First-principles data

SrTiO₃ (amorphous), reaction Sr-O + H2 → Sr-H + H-O of one molecule with one Sr-O bond, one typical bond of length 2.59 Å, attacked Sr linked to 7 O, leaving O linked to 1 Ti and 3 Sr making 89°, 97° and 110° with the bond, molecule in place, unreacted | r2SCAN+rVV10 (remark: a learned potential made the glass; other bonds change too) | QTAIM charge of the attacked Sr center 1.62 e | Bader effective charge of the departing O atom -1.29 e | q_Bader(attacking H of the molecule) -0.03 e | atoms-in-molecules (AIM) net charge of the transferred hydrogen 0.00 e